Computed values

crystal  symmetry  system  theory  largest spin moment on one atom [μB]
V2ZrS5Te  P3m1  constrained to the V2MoS5Te lattice  HISS  1.431
Cs3CuF6  P-1  at a pressure of 4 GPa  HISS  1.355
CoCrO3  R-3  -  HSE  2.566
AgMn2InTe4  I-42m  +0.75% (001) biaxial strain  PBEsol+U  4.551